DFT results

1. Bi4SeS2 in R-3m: r²SCAN+D3(BJ) mean density of states in a window of roughly ±0.4 eV centred on EF 0.176 states/eV per atom
2. FePd₃Cu in Cmcm: r²SCAN+rVV10 average volume per atom 14 Å3/atom